DFT results

the gas-phase ligand exchange Ru(C2H5)Cp(CO)2 + SiH2Cl2 → RuCpCl(CO)2 + SiH2ClCH2CH3 by transition-state theory with Eckart tunneling on PBE0-D3(BJ)//ωB97X-D3(BJ) (remark: not checked against measurements; part of the path wasn't followed, so the barrier may be higher) => log10 of the rate constant in cm³ molecule⁻¹ s⁻¹ (100 °C, high-pressure limit) -33.5, log10 of the rate constant in cm³ molecule⁻¹ s⁻¹ (200 °C, high-pressure limit) -29.6, log10 of the rate constant in cm³ molecule⁻¹ s⁻¹ (300 °C, high-pressure limit) -27.1, log10 of the rate constant in cm³ molecule⁻¹ s⁻¹ (400 °C, high-pressure limit) -25.3